Compound, System, Theory, Remark, Result
Σ3 (11 11 -1)/(115)[1-10] ATGB in fcc Cu, -, PBEsol, the same calculation in r2SCAN missed its lab check; may depend on the cell's size, GBE (grain boundary energy) 0.510 J/m²
an isolated pair of neutral Rb and Te atoms, "lowest electronic state found, the interaction energy over the bare nuclei's repulsion", scalar-relativistic r2SCAN, not checked against measurements, ratio of the interatomic potential to the unscreened nuclear Coulomb repulsion at 1.3 Å 0.00376; ratio of the interatomic potential to the unscreened nuclear Coulomb repulsion at 1.4 Å 0.00281; ratio of the interatomic potential to the unscreened nuclear Coulomb repulsion at 1.5 Å 0.00210; ratio of the interatomic potential to the unscreened nuclear Coulomb repulsion at 1.6 Å 0.00156; ratio of the interatomic potential to the unscreened nuclear Coulomb repulsion at 1.8 Å 0.000859; ratio of the interatomic potential to the unscreened nuclear Coulomb repulsion at 2 Å 0.000432
clean Ru(0001), "reaction RuO4 → RuO3* + O* at a full inhibitor layer of acetic acid (bound by AcOH → C2H3O2* + ½ H2; 7.6 per nm²), less one molecule per cell,, in-plane cell area 1.57 nm², pressure of the gas 10 Pa", transition-state theory on optB88-vdW//r2SCAN+rVV10, not checked against measurements; its electronic state is in doubt; with estimated vibrations, "Arrhenius activation energy referenced to the adsorbed state at 250 °C 0.77 eV; log10[k(250 °C)/s⁻¹] for the adsorbed precursor state reacting 5.7; log₁₀ of the forward reaction rate per surface site (s⁻¹) at 250 °C, back reaction ignored 4.2"
ZnCl2(OH2) → ZnCl(OH2) + Cl (gas phase), -, B2GP-PLYP-D3(BJ)//ωB97X-D3(BJ), not checked against measurements, BDE at 0 K 4.51 eV